According to r²SCAN+U, MnWO3 [R-3] has a field gradient Vzz (Mn) of 2.74 ×10²¹ V/m², a field gradient's asymmetry (Mn) of 0.00, a quadrupole coupling size (Mn) of 21.8 MHz, a highest NQR line (Mn) of 6.55 MHz, a field gradient Vzz (W) of 34.9 ×10²¹ V/m² and a field gradient's asymmetry (W) of 0.00.

At the r²SCAN shifted to the HSE06 gap level, Ca2BiSbO6 [P21/m] shows a refractive index at 589 nm (along b) of 2.18, a refractive index at 589 nm (at 39° from c) of 2.26 and a refractive index at 589 nm (at 40° from a) of 2.27.

According to HSE06, K3BrCl2 [P-3m1] has a theoretical band gap of 5.89 eV.

At the r²SCAN+rVV10 level, PtRh3Te8 [C2/m] shows a states at the Fermi level of 0.42 per eV per atom.

At the r²SCAN+U level, Sr4MnRe2O12 [R-3m] shows a volume of 12.8 Å³/atom.

At the r²SCAN+U level, RbGdNiO3 [Cmcm] shows an electron density of states mass of 8.8 m_e, an effective density of conduction states at 300 K of 6.5e+20 per cm³, a distance to the next conduction band of its spin of 0.00 eV, a hole mass of 5.0 m_e, a hole density of states mass of 9.5 m_e and an effective density of valence states at 300 K of 7.4e+20 per cm³.

At the r²SCAN level, Ru3PdGa4 [Pmmm] shows a bulk modulus of 209 GPa.

At the r²SCAN level, Ti5Rh6Zn [Immm] (remark: metallic, and in good metals electrons carry most of the heat) shows a bulk over shear modulus of 3.09, a longitudinal sound speed of 5.71 km/s, a transverse sound speed of 2.71 km/s, a mean sound speed of 3.05 km/s, a Debye temperature of 373 K and a minimum lattice thermal conductivity of 1.0 W/(m K).

At the r²SCAN level, La8Rh3IrAu4 [R-3m] shows a mean Bader charge (La) of 1.44 e, a mean Bader charge (Rh) of -1.62 e, a mean Bader charge (Ir) of -1.82 e and a mean Bader charge (Au) of -1.20 e.

According to r²SCAN, Ba2Ag2ZnO2Se2 [I4/mmm] has a volume of 20.1 Å³/atom.

According to r²SCAN+U, Sr2CoPdO5 [Cmc21] has an electron effective mass of 1.30 m_e.

At the r²SCAN level, KAcRhO3 [C2/m] shows a volume of 16.8 Å³/atom.